Simulation summary

At the DFT-r2SCAN level, an Sn atom dissolved interstitially in amorphous ZrO2 (+3 charge state, Fermi level at the middle of the gap, averaged over supercells using the most stable site in each) (remark: not checked against measurements; a learned potential made the glass) shows a solution energy (against bulk Sn) of 0.34 eV and a solution energy (against a free Sn atom) of -2.79 eV.
According to DFT-r2SCAN, a Be-on-Al substitution (Be_{Al}) in intermetallic NiAl (Pm-3m) (remark: not checked against measurements) has a solution energy (against bulk Be and bulk Al) of 0.83 eV.
According to RPBE on r2SCAN geometries, a vanadium-on-Mo substitution in molybdenum silicide Mo3Si (Pm-3n) (rich limits from the elemental reference phases or the onset of spontaneous vacancy formation, neglecting secondary compound phases) (remark: not checked against measurements) has a solution energy (Mo-rich, V from bulk V) of -0.51 eV and a solution energy (Si-rich, V from bulk V) of -0.92 eV.
At the r2SCAN+rVV10 on rescaled r2SCAN geometries level, an interstitial P atom (P_{i}) in intermetallic Mo3Al (Pm-3n) (energetically preferred site, P surrounded by 3 Mo and 2 Al, off-site Mo host atoms, with respect to the isolated P2 molecule) (remark: not checked against measurements) shows a solution energy (without zero-point energy) of 3.25 eV and a solution energy (with zero-point energy from r2SCAN) of 3.30 eV.
According to PBEsol on r2SCAN geometries, a Mg-on-Si substitution (Mg_{Si}) in niobium silicide NbSi2 (P6222) (rich limits from the elemental reference phases or the onset of spontaneous vacancy formation, neglecting secondary compound phases) (remark: not checked against measurements) has a solution energy (Nb-rich, Mg from bulk Mg) of 0.65 eV and a solution energy (Si-rich, Mg from bulk Mg) of 1.64 eV.
According to RPBE on r2SCAN geometries, an Os-on-B substitution (Os_{B}) in hafnium boride HfB2 (P6/mmm) (rich limits from the elemental reference phases or the onset of spontaneous vacancy formation, neglecting secondary compound phases) (remark: not checked against measurements; may not be converged with the cell's size) has a solution energy (Hf-rich, Os from bulk Os) of 5.12 eV and a solution energy (B-rich, Os from bulk Os) of 6.58 eV.
At the RPBE on r2SCAN geometries level, an Nb atom dissolved interstitially in amorphous NbN (relaxation started from the biggest holes in the network, averaged over sites) (remark: not checked against measurements; a learned potential made the glass; an estimate, as the glass settled further at some sites; the glass settled further at some sites) shows a solution energy (against bulk Nb) of 0.07 eV.
At the RPBE on r2SCAN geometries level, substitutional Li (Li_{Hf}) in Hf (P63/mmc) (remark: not checked against measurements) shows a solution energy (against bulk Li) of 0.74 eV.
At the PBEsol on r2SCAN geometries level, a Sc-on-Nb substitution (Sc_{Nb}) in niobium nitride Nb2N (P-31m) (rich limits from the elemental reference phases or the onset of spontaneous vacancy formation, neglecting secondary compound phases) (remark: not checked against measurements) shows a solution energy (Nb-rich, Sc from bulk Sc) of -0.64 eV and a solution energy (N-rich, Sc from bulk Sc) of -2.25 eV.
According to optB86b-vdW on r2SCAN geometries, a Bi-on-vanadium substitution (Bi_{V}) in vanadium nitride V2N (P-31m) (rich limits from the elemental reference phases or the onset of spontaneous vacancy formation, neglecting secondary compound phases) (remark: not checked against measurements) has a solution energy (V-rich, Bi from bulk Bi) of 6.47 eV and a solution energy (N-rich, Bi from bulk Bi) of 4.83 eV.
According to DFT-r2SCAN, an Ag atom dissolved interstitially in amorphous Si4O5N2 (+2 charge state, Fermi level at the middle of the gap, averaged over supercells using the most stable site in each) (remark: not checked against measurements; a learned potential made the glass; charge or spin leaves the guest in some cells) has a solution energy (against bulk Ag) of 4.80 eV and a solution energy (against a free Ag atom) of 1.93 eV.
According to PBEsol on r2SCAN geometries, a Mn-on-Pt substitution (Mn_{Pt}) in intermetallic PtAl2 (Fm-3m) (remark: not checked against measurements) has a solution energy (against bulk Mn and bulk Pt) of 3.37 eV.
According to rev-vdW-DF2 on r2SCAN+rVV10 geometries, one NH3 molecule in amorphous GeSe2 (at one cell's lowest site, centred 2.79 Å from the nearest atom of the undisturbed glass, closest contact N to Ge 1.99 Å) (remark: not checked against measurements; a learned potential made the glass; bonds of the glass change) has a solution energy (from the free gas, negative if bound) of -0.89 eV.
At the r2SCAN on r2SCAN+rVV10 geometries level, one CO2 molecule in amorphous-phase GeS2 (most favorable site in one cell, center to nearest glass atom 3.14 Å before insertion, shortest contact after insertion 3.13 Å for O–S) (remark: not checked against measurements; a learned potential made the glass) shows a solution energy (from the free gas, negative if bound) of -0.17 eV.
According to DD-PBE0 on r2SCAN geometries, interstitial Ni in a bond-switching model of normal-density amorphous SiO2 (+1 charge state, Fermi level at the middle of the gap, averaged over supercells using the most stable site in each) (remark: not checked against measurements; the glass is a bond-switching model) has a solution energy (against a free Ni atom) of -2.16 eV.
At the optB86b-vdW on r2SCAN geometries level, Ca on Al's site in Ni2Al3 (P-3m1) (the lowest of the inequivalent sites) (remark: not checked against measurements) shows a solution energy (against bulk Ca and bulk Al) of 2.23 eV.